Calculated properties

1. GeSnN2 (space group R-3m): LDA volume 12.5 Å³ per atom